formula  system  method  nearest-neighbour Ta–Ni spacing (minimum) [Å]  nearest-neighbour Ta–Al spacing (minimum) [Å]  Ta solute Bader net charge [e]  GB expansion along the plane normal, referenced to the clean GB [Å]
Ta_Al substitution at the Σ3 (111)[11̄0] STGB in CsCl-type NiAl  1.76 solute atoms per nm²  r2SCAN meta-GGA  2.60  2.97  1.25  0.06